Simulation summary

## Hf3Si3N8 (R3)
DFT (PBEsol) results
elastic Debye temperature: 468.1 K

## Ti3Hf2Zr3Si8 (Pmm2)
DFT (PBEsol) results
remark: doubtful: it includes the strain energy of another functional's geometry
formation energy: -0.57 eV/atom

## InB2N3 (Cmcm), at 4 GPa
rev-vdW-DF2 results
lattice constant a: 2.725 Å
lattice constant b: 15.44 Å
lattice constant c: 5.953 Å
density: 4.731 g/cm³
mean distance to the nearest neighbour: 1.524 Å
mean distance from the In site to its 2 nearest neighbours: 1.980 Å

## Ho4CrAs9 (C2/m)
DFT (PBE) results
remark: 4f levels left out
calculated gap between filled and empty bands at the mesh's k-points, which can be wider than the band gap (0 if under 0.1 eV): 0.00 eV

## HfZr3C2N2 (Cm), +0.75% biaxial strain in the (100) plane
DFT (PBE) results
longest distance from Zr to its first shell of neighbours: 2.363 Å
strain normal to the (100) plane: -0.449 %

## Hg2SSe (P63mc)
DFT (PBE) results
volume: 28.9 Å³/atom

## tetragonal perovskite barium metaplumbate
DFT (PBEsol) results
density: 8.347 g/cm³
mean distance to the nearest neighbour: 2.283 Å
lattice constant a: 5.991 Å
lattice constant c: 8.702 Å
shortest distance from Pb to another atom: 2.163 Å
experiment: BaPbO3 (perovskite, Pm-3m): density = 8.3 g/cm³

## SmFe2Ni (R-3m)
DFT (PBE) results
formation energy: -0.08 eV/atom